{"compound": "cubic SnMgCs2Cl6", "space_group": "Fm-3m, #225", "method": "DFT-HSE06", "calculated smallest direct gap [eV]": 4.271}
{"compound": "BaLuO6I", "space_group": "P312", "system": "+3% biaxial strain in the (0001) plane", "method": "BLYP", "calculated smallest direct gap [eV]": 0.935}
{"compound": "Zn2InGa3O8", "space_group": "R-3m", "method": "TASK", "calculated smallest direct gap [eV]": 3.773}
{"compound": "Na2PtS2", "space_group": "Cmc21", "method": "evGW0@PBEsol", "calculated smallest direct gap [eV]": 2.944}
{"compound": "rhombohedral MgPb4S5", "space_group": "R-3m, #166", "system": "at 0.5 GPa", "method": "AM05", "calculated smallest direct gap [eV]": 0.477}
{"compound": "Ra2ZnTeO6", "space_group": "Fm-3m", "method": "DFT (LDA)", "calculated smallest direct gap [eV]": 0.667}
{"compound": "orthorhombic ordered Mg0.75Hg0.25S", "space_group": "Cmmm, #65", "method": "evGW@r2SCAN", "calculated smallest direct gap [eV]": 1.560}
{"compound": "rhombohedral InKCl3", "space_group": "R3, #146", "system": "+1% biaxial strain in the (0001) plane", "method": "DFT-HSE06", "calculated smallest direct gap [eV]": 3.400}